Computed values

r²SCAN run on BaCaCuO3 in P-1, triclinic, K-on-Ba substitution, 1 out of 6 finished: unit cell dimension a = 3.884 Å, unit cell dimension b = 6.734 Å, c-axis length = 7.173 Å, mean distance between the dopant and its 7 nearest neighbours = 2.778 Å, per-atom volume change ΔV/V0 = -1.020 %